Simulation summary

PBE+U predicts that Fe2RbCsF8 in P4/nmm has a volume of 16.7 Å³/atom.
PBE+D3(BJ) gives 8H-SiC in P6_3mc (-1.5% biaxial strain parallel to (0001)) a mean electron effective mass of 0.37 m_e. In the lab, unstrained SiC (phase not stated) shows an electron mass of 0.6 m_e (mean value).
PBE gives Hf3Pb3N8 in Imm2 a shear modulus (Hill average) of 66.22 GPa, a Young's modulus (Hill average) of 173.2 GPa, a Poisson's ratio (Hill average) of 0.307, a longitudinal speed of sound in a polycrystal of 4.831 km/s, a transverse speed of sound in a polycrystal of 2.547 km/s and an elastic Debye temperature of 345.7 K.
LDA gives rock salt GaP (at p = 1.5 GPa) a density of states within about 0.2 eV of the Fermi level of 0.516 states/eV per atom, a mean Fermi velocity of 8.473 10⁵ m/s and an enthalpy relative to the P63/mmc structure of -278.0 meV/atom.
SevenNet-l3i5 (machine-learned potential) predicts that SnGeSb2Te5 in P1 (P1 chemical order, 56% hetero-pairs) has a formation energy of -0.13 eV/atom.
PET-OMat-S (machine-learned potential) gives CrMo7N8 in Cm a volume of 9.9 Å³/atom.
PBE+D3 gives BiAsPI in P3m1 (at p = 0.5 GPa) a density of states within about 0.4 eV of the Fermi level of 0.388 states/eV per atom.
SevenNet-0 (machine-learned potential) predicts that Hf2GeO6 in I4/mmm has a formation energy of -2.66 eV/atom.